[HSE06-D3(BJ)//r²SCAN+rVV10] SiO2(101) surface (α-cristobalite) bearing 4.9 OH/nm² as single silanols, reaction O-SbCl2* + H → O-SbCl* + HCl (ligand's removal by a hydrogen atom; following O-H* + SbCl3 → O-SbCl2* + HCl; the grafted Sb is bonded to one O of the surface), 1.63 nm² surface cell (remark: not checked against measurements): Ea from the adsorbed state = 0.15 eV, ETS − E(separated reactants) = 0.11 eV, reverse reaction barrier relative to the adsorbed product state = 1.18 eV, effective energy barrier including the desorption step (largest climb from any state to any later state) = 0.42 eV